wurtzite GaN, aluminum in an interstitial position, in the q = +3 charge state by PBEsol → distance from Al to Ga (the 4th to 6th nearest Ga) 2.55 Å, stretching force constant between Al and Ga (the 4th to 6th nearest Ga) 6.2 eV/Å²